Computed values

wurtzite gallium(III) nitride, V<sub>Ga</sub>–O<sub>N</sub>, charge +1, spin 3/2, about Cs symmetry, nucleus: Ga with 4 N at 1.93 to 1.95 Å, 1.93 Å from the atom with the most spin
functional: r2SCAN on HSE06 geometries
remark: a state with opposed spins is lower; the ground state is unsure
e²qQ/h for ⁶⁹Ga: 11.4 MHz
Voronoi atomic spin population ρ: -0.006 electrons